[OFR2] WV2O5N in Cm, monoclinic, intermediate pair (remark: doubtful: it includes the strain energy of another functional's geometry): pair interaction energy E_int (negative values indicate attraction) = 0.098 eV
[PBE0] Ca2In4O7N in P1, triclinic, intermediate pair (remark: doubtful: it includes the strain energy of another functional's geometry): pair interaction energy E_int (negative values indicate attraction) = 0.064 eV
[MACE-MPA-0 (machine-learned potential)] Sc7SnO12 in C2, monoclinic, large pair separation: pair interaction energy E_int (negative values indicate attraction) = 0.633 eV
[TM] Ti4Si2CdSb5 in C2, monoclinic, dopants close together (remark: doubtful: it includes the strain energy of another functional's geometry): pair interaction energy E_int (negative values indicate attraction) = 0.319 eV
[r²SCAN] Cu4Al7NiO16 in P2/m, monoclinic, large pair separation (remark: doubtful: the cells may differ in a second way, such as a distortion that only some of them made, so their differences needn't come from the stated change): pair interaction energy E_int (negative values indicate attraction) = 0.595 eV
[r2SCAN+D3(BJ)] Ga10Al6PSe13S2 in P3m1, middle pair (remark: doubtful: the reference from which the result counts may be unsound): pair interaction energy E_int (negative values indicate attraction) = -0.338 eV
[rVV10] As14Be2Te19 in P1, close pair (remark: doubtful: the cells may differ in a second way, such as a distortion that only some of them made, so their differences needn't come from the stated change): pair interaction energy E_int (negative values indicate attraction) = -2.018 eV
[PBEsol] CuPd7Ag10 in P1, triclinic, large pair separation (remark: doubtful: the reference from which the result counts may be unsound): pair interaction energy E_int (negative values indicate attraction) = 0.049 eV
[HSE06] Rh15Ir2Pt19 in P-1, far pair (remark: doubtful: it includes the strain energy of another functional's geometry): pair interaction energy E_int (negative values indicate attraction) = 0.015 eV
[SCAN] Sc4B7C in Cmmm, orthorhombic, dopants close together (remark: doubtful: it includes the strain energy of another functional's geometry): pair interaction energy E_int (negative values indicate attraction) = 0.578 eV
[PET-OMat-S (machine-learned potential)] Ge14Sb2Se19 in R3, far pair (remark: doubtful: it includes the strain energy of another functional's geometry): pair interaction energy E_int (negative values indicate attraction) = -0.180 eV
[TM] K3Na3Pt3SbTe5 in Cm, middle pair (remark: doubtful: it includes the strain energy of another functional's geometry): pair interaction energy E_int (negative values indicate attraction) = 0.037 eV
[PBEsol] BaNb6AgO9 in Cm, monoclinic, dopants close together (remark: doubtful: the reference from which the result counts may be unsound): pair interaction energy E_int (negative values indicate attraction) = -0.356 eV
[HSEsol] K2Cu4Nb2TeSe7 in P1, triclinic, intermediate pair (remark: doubtful: it includes the strain energy of another functional's geometry): pair interaction energy E_int (negative values indicate attraction) = -0.025 eV
[PBEsol] Ag2Cd4Tl2S7Cl in P1, middle pair: pair interaction energy E_int (negative values indicate attraction) = -0.884 eV
[SevenNet-0 (machine-learned potential)] Cd6SnSi5P9As3 in P1, triclinic, dopants close together: pair interaction energy E_int (negative values indicate attraction) = 0.014 eV
[PBEsol] Zn8AgSe9 in Cm, monoclinic, intermediate pair (remark: doubtful): pair interaction energy E_int (negative values indicate attraction) = -0.047 eV
[HSE06] Sr6Y3CdAg5 in Pmc2_1, orthorhombic, intermediate pair (remark: doubtful: it includes the strain energy of another functional's geometry): pair interaction energy E_int (negative values indicate attraction) = -0.031 eV
[PBEsol] Hg6Zn3TeS5Se3 in P1, triclinic, intermediate pair (remark: doubtful: the reference from which the result counts may be unsound): pair interaction energy E_int (negative values indicate attraction) = -0.040 eV
[r²SCAN] Fr5RbH2Cl4 in Cm, monoclinic, dopants close together: pair interaction energy E_int (negative values indicate attraction) = -0.022 eV
[HSE06] AlPt13Pd2 in P4/mmm, tetragonal, large pair separation (remark: doubtful: it includes the strain energy of another functional's geometry): pair interaction energy E_int (negative values indicate attraction) = 0.433 eV
[PBEsol] Mg3Al2Cd16Te21 in Cm, monoclinic, large pair separation (remark: doubtful: the cell, or its vacuum, may be too small for this result): pair interaction energy E_int (negative values indicate attraction) = 0.205 eV
[r2SCAN+rVV10] Cu10In5B5As2S18 in P1, triclinic, intermediate pair: pair interaction energy E_int (negative values indicate attraction) = -0.261 eV
[SOGGA] Hg2B23P10As10Sb5 in P1, middle pair (remark: doubtful: it includes the strain energy of another functional's geometry): pair interaction energy E_int (negative values indicate attraction) = -0.660 eV